the gas-phase oxidative addition RuCl2(CO)2 + HI → RuHCl2I(CO)2 by ωB97X-D3(BJ) => Hirshfeld charge of Ru in the first reactant 0.47 e, I–H bond length (reacting bond, second reactant) 1.61 angstrom, Mayer bond index for the I-H bond that reacts in the second reactant 0.99, Hirshfeld charge on I in the second reactant -0.06 e